DFT results

When Ba3Nb8O13 (space group I4/mmm) (compare: mixture) is calculated with LDA against the same mixture, the LDA decomposition energy (compound minus competing-phase mixture) is 36 meV/atom.